Calculated properties

r2SCAN+rVV10 gives Ag2InSbO6 (space group P-1) an energy of formation of -1.1 eV per atom. HSE06+D3 predicts that CrRuO5 (space group P4/n) has an energy of formation of -1.1 eV per atom. r2SCAN+U gives W2O3 (space group R-3c) an energy of formation of -1.6 eV per atom. r²SCAN predicts that Nb10V7Ge3 (space group C2/m) has an energy of formation of -0.2 eV per atom. r2SCAN+U gives Mn4Fe4F25 (space group P1) an energy of formation of -2.6 eV per atom. r²SCAN predicts that Au2MoO4 (space group C2/c) has an energy of formation of -1.2 eV per atom. PBEsol predicts that Fe3Co4In (space group Im-3m) has an energy of formation of 0.1 eV per atom. r²SCAN predicts that LiTaNb2N4 (space group Pmma) has an energy of formation of -1.4 eV per atom.